DFT results

Within optB88-vdW, the (11-20) facet of BaRh2In (space group No. 166) (11.5-Å-thick slab) is found to have a work function of 3.48 eV.
Within DFT (r2SCAN), the (001) facet of NaO4I (space group No. 15) (5.9-Å-thick slab) is found to have an ionization potential of 8.66 eV.
Within HSE06+D3(BJ), the Bi_Sn defect in Hf2ZrSnSe8 (space group No. 156) (1 out of 4) (remark: doubtful) is found to have a net spin moment of the cell of 0.500 μB and a largest spin moment on one atom of 0.051 μB.
Within hybrid DFT (HSE06), the (10-10) facet of Sc3AgAl3Ge2 (space group No. 189) (5.8-Å-thick slab) (remark: doubtful: it includes the strain energy of another functional's geometry) is found to have a surface energy of 1.19 J/m².